isolated Sn(ads) at step B (triangular microfacet) of Pt(111) by transition-state theory on r²SCAN+rVV10 with PBEsol's prefactor (remark: this method missed its lab check on barriers; the slab's magnetism may be an artefact) => k_terrace per path for hopping (T = 25 °C) 3e+08 s⁻¹, k_terrace per path for hopping (T = 100 °C) 1.7e+09 s⁻¹, k_terrace per path for hopping (T = 250 °C) 1.3e+10 s⁻¹, k_terrace per path for hopping (T = 400 °C) 3.8e+10 s⁻¹
a single Cu adatom at an A step (with a square microfacet) of Hf(0001) by transition-state theory on r²SCAN+rVV10 with PBEsol's prefactor (remark: this method missed its lab check on barriers; the slab's magnetism may be an artefact) => k_terrace per path for hopping (T = 25 °C) 1e+10 s⁻¹, k_terrace per path for hopping (T = 100 °C) 3e+10 s⁻¹
one Au adatom at the A step of Os(0001), the step with a square microfacet by transition-state theory on PBEsol with r²SCAN+rVV10's prefactor (remark: the same calculation in r2SCAN+rVV10 missed its lab check on barriers; only a scale, as the barrier is under 3 kT) => k_terrace per path for hopping (T = 400 °C) 8.1e+10 s⁻¹
one Cu adatom at the A step of Zr(0001), the step with a square microfacet by transition-state theory on PBEsol (remark: the same calculation in r2SCAN+rVV10 missed its lab check on barriers; only a scale, as the barrier is under 3 kT) => k_terrace per path for hopping (T = 100 °C) 9.6e+10 s⁻¹, k_terrace per path for hopping (T = 250 °C) 2.2e+11 s⁻¹, k_terrace per path for hopping (T = 400 °C) 3.6e+11 s⁻¹
a single Ni adatom at a B step (with a triangular microfacet) of Ag(111) by transition-state theory on r²SCAN+rVV10 (remark: this method missed its lab check on barriers; only a scale, as the barrier is under 3 kT) => k_terrace per path for hopping (T = 25 °C) 1.6e+11 s⁻¹, k_terrace per path for hopping (T = 100 °C) 2.7e+11 s⁻¹, k_terrace per path for hopping (T = 250 °C) 4.8e+11 s⁻¹, k_terrace per path for hopping (T = 400 °C) 6.7e+11 s⁻¹
isolated Zr(ads) at step B (triangular microfacet) of Au(111) by transition-state theory on r²SCAN+rVV10 (remark: this method missed its lab check on barriers; the prefactor is assumed, and may be tenfold off) => k_terrace per path for hopping (T = 25 °C) 2.2e+11 s⁻¹
one Pd adatom at the A step of Rh(111), the step with a square microfacet by transition-state theory on RPBE with PBEsol's prefactor (remark: the same calculation in r2SCAN+rVV10 missed its lab check on barriers) => k_terrace per path for hopping (T = 25 °C) 2e+10 s⁻¹, k_terrace per path for hopping (T = 100 °C) 4.9e+10 s⁻¹
a single Hf adatom at an A step (with a square microfacet) of Re(0001) by transition-state theory on PBEsol with r²SCAN+rVV10's prefactor (remark: the same calculation in r2SCAN+rVV10 missed its lab check on barriers; only a scale, as the barrier is under 3 kT) => k_terrace per path for hopping (T = 250 °C) 7.6e+10 s⁻¹, k_terrace per path for hopping (T = 400 °C) 1.5e+11 s⁻¹
isolated In(ads) at step B (triangular microfacet) of Ru(0001) by transition-state theory on RPBE with PBEsol's prefactor (remark: the same calculation in r2SCAN+rVV10 missed its lab check on barriers; only a scale, as the barrier is under 3 kT) => k_terrace per path for hopping (T = 25 °C) 1.6e+11 s⁻¹, k_terrace per path for hopping (T = 100 °C) 2.5e+11 s⁻¹, k_terrace per path for hopping (T = 250 °C) 3.9e+11 s⁻¹, k_terrace per path for hopping (T = 400 °C) 5.1e+11 s⁻¹
isolated Zr adatom at a close-packed step edge of Mo(110) by transition-state theory on r²SCAN+rVV10 (remark: this method missed its lab check on barriers; the slab's magnetism may be an artefact) => k_terrace per path for hopping (T = 25 °C) 8.3e+06 s⁻¹, k_terrace per path for hopping (T = 100 °C) 9.6e+07 s⁻¹, k_terrace per path for hopping (T = 250 °C) 1.6e+09 s⁻¹, k_terrace per path for hopping (T = 400 °C) 7.5e+09 s⁻¹
a single Hf adatom at a B step (with a triangular microfacet) of Pd(111) by transition-state theory on RPBE with PBEsol's prefactor (remark: the same calculation in r2SCAN+rVV10 missed its lab check on barriers; the adatom is metastable, as it's lower once it enters or rearranges the surface; the slab's magnetism may be an artefact; only a scale, as the barrier is under 3 kT) => k_terrace per path for hopping (T = 25 °C) 2.6e+11 s⁻¹, k_terrace per path for hopping (T = 100 °C) 4e+11 s⁻¹, k_terrace per path for hopping (T = 250 °C) 6.5e+11 s⁻¹, k_terrace per path for hopping (T = 400 °C) 8.6e+11 s⁻¹
one Mo adatom at the A step of Al(111), the step with a square microfacet by transition-state theory on RPBE with r²SCAN+rVV10's prefactor (remark: the same calculation in r2SCAN+rVV10 missed its lab check on barriers; the adatom is metastable, as it's lower once it enters or rearranges the surface) => k_terrace per path for hopping (T = 25 °C) 1e+09 s⁻¹, k_terrace per path for hopping (T = 100 °C) 5.2e+09 s⁻¹, k_terrace per path for hopping (T = 250 °C) 3.4e+10 s⁻¹, k_terrace per path for hopping (T = 400 °C) 9.8e+10 s⁻¹
a single Bi adatom at a B step (with a triangular microfacet) of Ir(111) by transition-state theory on RPBE with r²SCAN+rVV10's prefactor (remark: the same calculation in r2SCAN+rVV10 missed its lab check on barriers) => k_terrace per path for hopping (T = 25 °C) 1.5e+08 s⁻¹, k_terrace per path for hopping (T = 100 °C) 9.7e+08 s⁻¹, k_terrace per path for hopping (T = 250 °C) 8e+09 s⁻¹, k_terrace per path for hopping (T = 400 °C) 2.6e+10 s⁻¹
isolated Hf adatom at a close-packed step edge of Ta(110) by transition-state theory on PBEsol (remark: the same calculation in r2SCAN+rVV10 missed its lab check on barriers) => k_terrace per path for hopping (T = 25 °C) 2.1e+06 s⁻¹, k_terrace per path for hopping (T = 100 °C) 3.1e+07 s⁻¹, k_terrace per path for hopping (T = 250 °C) 6.7e+08 s⁻¹, k_terrace per path for hopping (T = 400 °C) 3.6e+09 s⁻¹
isolated Rh(ads) at step B (triangular microfacet) of Zn(0001) by transition-state theory on RPBE (remark: the same calculation in r2SCAN+rVV10 missed its lab check on barriers; probably depends on the cell's size; the prefactor is assumed, and may be tenfold off) => k_terrace per path for hopping (T = 25 °C) 8.4e-06 s⁻¹, k_terrace per path for hopping (T = 100 °C) 0.041 s⁻¹, k_terrace per path for hopping (T = 250 °C) 720 s⁻¹, k_terrace per path for hopping (T = 400 °C) 170000 s⁻¹
a single Au adatom at an A step (with a square microfacet) of Ti(0001) by transition-state theory on PBEsol (remark: the same calculation in r2SCAN+rVV10 missed its lab check on barriers; only a scale, as the barrier is under 3 kT) => k_terrace per path for hopping (T = 400 °C) 1.4e+11 s⁻¹